Crystal & Space group & Method & Remark & Enthalpy of formation [eV/atom] \\
\hline
Nb3Mo2Pd & P4/mmm & DFT (r2SCAN) & - & -0.14 \\
ZrV5N6 & P-3m1 & DFT-PBEsol & - & -1.24 \\
KGaC2O6 & R-3 & AM05 & doubtful: it includes the strain energy of another functional's geometry & -1.64 \\
Sc3H2FBr3I3 & Cm & r2SCAN+D3(BJ) & - & -1.85 \\
RbOsF6 & R-3 & DFT (r2SCAN) & - & -2.42 \\
SrSnO3 & R-3 & r2SCAN+D3(BJ)-ATM & - & -2.47 \\
NbPtGe & P63mc & PET-OMAD-S (machine-learned potential) & - & -0.51 \\
ZrHf2B6 & P6/mmm & hybrid DFT (HSE06) & doubtful: it includes the strain energy of another functional's geometry & -1.11 \\